## ZrGeO4 in I41/amd
PBEsol results
lowest optical phonon at the zone centre (negative if imaginary): 99.05 cm⁻¹

## C2 P1 Se1 Ti4 in #187, neutral carbon vacancy (VC), supercell of 32 atoms
HSE12 results
density of states within about 0.4 eV of the Fermi level: 0.276 states/eV per atom

## Hf3 N8 Ti2 Zr3 in #8, neutral nitrogen vacancy (VN) (next to 4 Hf, 1 Ti and 1 Zr), 48-site supercell, all Δμ = 0 relative to the elemental phases
r2SCAN results
remark: doubtful
formation energy: 3.63 eV

## D019 WIr3, copper on the iridium site (CuIr), substitution level 1/18
PBEsol results
density of states within about 0.4 eV of the Fermi level: 0.570 states/eV per atom

## Al1 In2 P1 Sb2 in #8, gallium on the aluminum site (GaAl) (next to 2 P and 2 Sb), substitution level 1/6
r2SCAN+SOC results
remark: doubtful: it includes the strain energy of another functional's geometry
substitution energy: 0.32 eV

## Au1 Ca1 La1 Pd1 (1 1 0) surface in #216, 12.7-Å-thick slab
r2SCAN results
surface energy: 0.82 J/m²

## Hf1 S2 Se2 Ti1 in #12, neutral hafnium-on-titanium antisite (HfTi), 36-site supercell, all Δμ = 0 relative to the elemental phases
optB88-vdW results
remark: doubtful: it includes the strain energy of another functional's geometry
formation energy: -0.71 eV

## Ba6 Ca1 Mg1 (1 0 0) surface in #139, 6.4-Å-thick slab
HSE12s results
work function: 2.35 eV